Simulation summary

Task: estimate the HSE06 ΔSCF on r2SCAN geometries result for B on Si's site next to Si on N's site in beta-Si3N4 in P63/m (charge +2, on the N site with 3 Si at 1.73 Å, atom: N with 1 B at 1.44 Å and 2 Si at 1.77 Å, 1.4 Å from the defect) (remark: such values missed their lab check).
Answer: core-level N 1s binding-energy shift (relative to the same site in the perfect crystal) 1.44 eV and core-level N 1s binding-energy shift (relative to the mean over N's sites in the perfect crystal) 1.54 eV

Task: estimate the r2SCAN ΔSCF result for a N–Cu defect pair (N_O–Cuᵢ) in alpha-quartz SiO₂ in P3₂21, no. 154 (charge 0, atom: N with 2 Si at 1.66 Å and 1 Cu at 1.84 Å, part of the defect) (remark: such values missed their lab check).
Answer: core-level N 1s binding-energy shift (relative to N on O's site at charge -1) 2.22 eV, initial-state part of the N 1s shift (relative to N on O's site at charge -1) 2.31 eV and final-state (screening) part of the N 1s shift (relative to N on O's site at charge -1) -0.09 eV